orthorhombic K3NaAg2SbBi (Imm2) was studied in hybrid DFT (HSE06), where its total energy with respect to the Pm configuration with 48% unlike-atom pairs equals 0.179 meV atom⁻¹.